Q: What does LAK on r²SCAN geometries give for a Zn atom (bonded to 5 O; 2.79 Å from the defect) at interstitial H (charge +1; as a hydroxyl; nearest metals Zn at 2.4 Å, In at 2.6 Å, In at 2.7 Å, Zn at 2.8 Å and Ga at 2.9 Å) in amorphous oxide with a metal composition of In:Ga:Zn = 2:2:1 (remark: such values missed their lab check; a learned potential made the glass)?
A: The ⁶⁷Zn quadrupolar coupling constant C_Q is -14.3 MHz.